First-principles data

We ran MACE-MPA-0+D3(BJ) (machine-learned potential) on v_Zn⁰ in monoclinic ordered Cs2Cd0.5Zn0.5Pb (space group C2/m, #12) (32-atom cell, μi = μi(pure element)) and found that its formation energy is 0.2 eV. When v_Te⁰ (next to 3 Cd and 1 Zn) in monoclinic ordered Cd0.5Hg0.25Zn0.25Te (space group Pm, #6) (32-atom cell, μi = μi(pure element)) is calculated with LDA (remark: doubtful: it includes the strain energy of another functional's geometry), the formation energy is 2.8 eV. When He_i⁰ in tetragonal LaAg2O4 (space group I41/a, #88) (28-atom cell, μi = μi(pure element)) is calculated with MACE-MPA-0 (machine-learned potential), the formation energy is 0.8 eV. When a neutral Au vacancy (14-fold site) in CaAu6Ge2 (space group P4/mmm) (36-atom cell, from the pure elements) is calculated with SevenNet-l3i5 (machine-learned potential), the formation energy is 0.4 eV. We ran PBEsol on v_S⁰ (site 3 of 5) in monoclinic Pb7S5SeTe (space group Cm, #8) (42-atom cell, μi = μi(pure element)) (remark: doubtful: it relaxed to a cell whose proportions differ from the given one's by over 8%) and found that its formation energy is 2.1 eV. We ran r2SCAN+rVV10 on H_i⁰ in D03-ordered Fe3Al (Al-rich limit, 32-atom supercell) (remark: doubtful: it includes the strain energy of another functional's geometry) and found that its formation energy is 0.4 eV. We ran PBEsol on a neutral Yb-on-Al antisite (14-fold site) in YbCu4Al8 (space group Immm) (26-atom cell, from the pure elements) (remark: doubtful: it relaxed to a cell whose proportions differ from the given one's by over 8%) and found that its formation energy is 0.8 eV. When v_Ge⁰ (10-fold site) in orthorhombic Ti5Ge3 (space group Fmmm, #69) (Ti-rich limit, 32-atom supercell) is calculated with r2SCAN+D3(BJ)-ATM, the formation energy is 3.0 eV.